Calculated properties

At the r2SCAN+U level, RbCoO2 (space group P41212) shows a net magnetic moment of 0.00 μB per atom. At the DFT-r2SCAN level, Ti2LaKO6 (space group #123) shows a density of 5.15 g/cm³, an energy above competing phases of -20 meV/atom and a cohesive energy of 6.47 eV/atom. According to r2SCAN+U, MnCoCuF6 (space group #4) has a volume of 11.8 Å³ per atom. At the DFT-PBE level, Ti2Sc3GeSi2 (space group #63) shows a formation energy of -0.68 eV per atom. At the rev-vdW-DF2 level, K2PtTe2 (space group Immm) shows a volume of 32.0 Å³ per atom. According to PBEsol+DMFT at 600 K with a fixed double counting, paramagnetic, Nb4NiS8 (space group #194) has a paramagnet's gap by DMFT of 0.0 eV, a mass enhancement by DMFT of 1.5, an electronic heat capacity coefficient γ by DMFT, per formula unit of 34.1 mJ/(mol K²), a largest instantaneous local moment along one axis by DMFT of 1.68 μB and a paramagnet's largest lasting local moment along one axis by DMFT of 0.5 μB. According to r2SCAN+U+rVV10, CrK3Cl5 (space group #63) has a calculated least direct gap of 1.20 eV. According to HSE06, with the vacuum from r2SCAN+rVV10, an Al3O4F(0001) slab (space group #2) has an ionisation energy by HSE06 of 10.03 eV and an electron affinity by HSE06 of 1.76 eV. According to DFT-r2SCAN, Mn2TaB (space group #225) has a largest atomic moment of 1.21 μB, a magnetisation of 0.52 T, a size of the spin polarisation at Fermi level of 100 % and a lead of parallel spins over the best other order of 18.4 meV per magnetic atom. At the DFT-r2SCAN level, Ti5Al3N (space group P63/mcm) shows a density of 4.12 g/cm³, an energy above competing phases of 100 meV/atom, a cohesive energy of 5.03 eV/atom and a states at Fermi level of 0.65 per eV per atom. According to DD-r2SCANH with spin-orbit coupling, CsAsO3 (space group Cmc21) has an excess of the least direct gap over the band gap by DD-r2SCANH of 0.08 eV. According to PBEsol+DMFT at 1200 K, CoAl2O4 (space group Fd-3m) (double counting: following, kelvin: 1200) has a magnetic ions' share of the states at the poorer edge of the gap by DMFT, taken as 0 if there is no gap or a wide band sets it of 75 %. At the DFT-PBE level, LT-CoLiO2 shows a net magnetic moment of 0.00 μB per atom. According to DFT-r2SCAN, Pt4KAs2 (space group #65) has a volume of 20.2 Å³ per atom. At the r2SCAN+U level, TiCuLa2O6 (space group #123) shows a formation energy of -3.06 eV per atom. At the DFT-r2SCAN level, Re2WO6 (space group #60) shows a bulk modulus of 287 GPa.